GGA-PBE gives SrCaMg2O8 (#2) (remark: doubtful: it includes the strain energy of another functional's geometry) a ΔE_mix vs. P21/c CaMgO4 and P21/c SrMgO4 of 2.648 meV atom⁻¹.